| Formula | Case | Theory | Remark | ΔE vs. Pca2_1 [meV per formula unit] |
|---|---|---|---|---|
| HfO2 (Pbcn, SG 60) with iron at 12.5% of cation sites, charge neutrality being kept by oxygen vacancies at 3.12% of oxygen sites | stress-free, one quasi-random Hf28Fe4O62 cell | HSE06 on r²SCAN+rVV10 geometries | not checked against measurements | -1.2 |
| Al-doped t-HfO2 (P42/nmc) with 6.25% cation substitution, 1.56% charge-compensating and 1.56% uncompensated O vacancies per O site | stress-free, one quasi-random Hf30Al2O62 cell | PBEsol | the same calculation in r2SCAN+rVV10 missed its lab check; the tetragonal cell is distorted, and is tetragonal only on average | 29.7 |
| antipolar orthorhombic (Pbca) Hf0.5Zr0.5O2 with Ce on 6.25% of the cation sites | stress-free, one quasi-random Hf15Zr15Ce2O64 cell | r2SCAN | not checked against measurements | -8.8 |
| (Y, Sc)-codoped ZrO2 in the antipolar Pbca structure (6.25% and 6.25% cation substitution, respectively, with compensating vacancies at 3.12% of O sites) | stress-free, one quasi-random Zr28Y2Sc2O62 cell | r2SCAN | not checked against measurements; a more distorted form of the stress-free polar phase is lower | -3.8 |
| tetragonal (P42/nmc) Hf0.5Zr0.5O2 with Er on 6.25% of the cation sites and compensating vacancies on 1.56% of the O sites | stress-free, one quasi-random Hf15Zr15Er2O63 cell | HSE06 on r²SCAN+rVV10 geometries | the same calculation in r2SCAN+rVV10 missed its lab check | 23.2 |
| tetragonal (P42/nmc) HfO2 with Ca on 9.38% of the cation sites and compensating vacancies on 4.69% of the O sites | stress-free, one quasi-random Hf29Ca3O61 cell | PBEsol | the same calculation in r2SCAN+rVV10 missed its lab check; the polar phase is strongly distorted; a more distorted form of the stress-free polar phase is lower; the tetragonal cell is distorted, and is tetragonal only on average; nearer to cubic than to tetragonal | -49.2 |
| monoclinic (P21/c) HfO2 with La on 18.8% of the cation sites and compensating vacancies on 4.69% of the O sites | stress-free, one quasi-random Hf26La6O61 cell | r²SCAN+rVV10 | not checked against measurements; the polar phase is strongly distorted | 16.2 |
| antipolar orthorhombic (Pbca) HfO2 with Be on 6.25% of the cation sites and compensating vacancies on 3.12% of the O sites | stress-free, one quasi-random Hf30Be2O62 cell | r2SCAN | not checked against measurements | -1.7 |
| non-polar orthorhombic (Pbcn) HfO2 with Sn on 18.8% of the cation sites | stress-free, one quasi-random Hf26Sn6O64 cell | PBEsol | not checked against measurements | -0.6 |
| monoclinic ZrO2, space group P21/c, with Sc on 12.5% and Nb on 12.5% of cation sites | stress-free, one quasi-random Zr24Sc4Nb4O64 cell | r2SCAN | not checked against measurements | -50.1 |
| monoclinic (P21/c) HfO2 with Al on 3.12% of the cation sites, Sc on 3.12% of the cation sites and compensating vacancies on 1.56% of the O sites | stress-free, one quasi-random Hf30AlScO63 cell | r²SCAN+rVV10 | not checked against measurements | -45.0 |
| tetragonal P42/nmc Hf0.5Zr0.5O2 with Er substituting 18.8% of the cation sites and charge-compensating vacancies on 4.69% of the O sites | stress-free, one quasi-random Hf13Zr13Er6O61 cell | r2SCAN | the same calculation in r2SCAN+rVV10 missed its lab check; the polar phase is strongly distorted; a more distorted form of the stress-free polar phase is lower; the tetragonal cell is distorted, and is tetragonal only on average; nearer to cubic than to tetragonal | -63.8 |
| antipolar orthorhombic (Pbca) HfO2 with Gd on 3.12% of the cation sites and Nb on 3.12% of the cation sites | stress-free, one quasi-random Hf30GdNbO64 cell | r2SCAN | not checked against measurements | -15.7 |
| (Y, Ge)-codoped HfO2 in the antipolar Pbca structure (12.5% and 6.25% cation substitution, respectively, with compensating vacancies at 3.12% of O sites) | stress-free, one quasi-random Hf26Y4Ge2O62 cell | HSE06 on r²SCAN+rVV10 geometries | not checked against measurements | 4.2 |
| tetragonal P42/nmc ZrO2 with Yb substituting 18.8% of the cation sites and charge-compensating vacancies on 4.69% of the O sites | stress-free, one quasi-random Zr26Yb6O61 cell | LDA | the same calculation in r2SCAN+rVV10 missed its lab check; the polar phase is strongly distorted; nearer to cubic than to tetragonal | -83.8 |
| tin-doped o-ZrO2 (Pbcn), dopant content 18.8% of cation sites | stress-free, one quasi-random Zr26Sn6O64 cell | r2SCAN | not checked against measurements | 0.6 |